{"formula": "cesium sodium oxide (CsNaO)", "sg": "No. 198", "xc": "PBEsol", "bulk modulus [GPa]": 28}
{"formula": "rutile-type ZnF2", "xc": "r²SCAN+rVV10", "formation energy [eV/atom]": -2.6, "lab value": "formation enthalpy -764.4 kJ/mol (298 K, fluorine bomb calorimetry)"}
{"formula": "Ta4Co6Rh5Ir", "sg": "I-4m2", "xc": "r2SCAN", "formation energy [eV/atom]": -0.4}
{"formula": "nickel tin antimonide (Ni6SnSb)", "sg": "No. 123", "xc": "r2SCAN", "volume [Å³/atom]": 13}
{"formula": "Sr3SiO", "sg": "Pnma", "xc": "r2SCAN", "bulk modulus [GPa]": 50}
{"formula": "CsSr2LaRu4Ir4Si4As4", "sg": "P4/mmm", "xc": "r2SCAN", "mean surface energy of the equilibrium shape [J/m²]": 0.70, "share of the equilibrium shape on its main form of face [%]": 67, "flatness of the equilibrium shape": 4.11, "elongation of the equilibrium shape": 1, "sphericity of the equilibrium shape": 0.67, "formation energy of a 5 nm particle [eV per atom]": -0.679}
{"formula": "zirconium telluride (Zr19Te20)", "sg": "No. 194", "xc": "r2SCAN", "formation energy [eV/atom]": -1.0}
{"formula": "PdSO4", "sg": "No. 15", "xc": "HSE06", "calculated band gap [eV]": 3.2}
{"formula": "barium lead tin oxide (Ba3PbSn4O12)", "sg": "No. 99", "xc": "LDA", "volume [Å³/atom]": 14}
{"formula": "intermetallic Co3NiRh4Ga8", "sg": "No. 221", "xc": "r2SCAN", "shear modulus [GPa]": 63, "Young's modulus [GPa]": 170}
{"formula": "K16BiV15O48", "sg": "Pm", "case": "neutral O vacancy, O-rich", "xc": "r2SCAN", "formation energy [eV]": -0.7}
{"formula": "intermetallic Mg4NbRh4Zn", "sg": "No. 65", "xc": "r2SCAN", "volume [Å³/atom]": 16}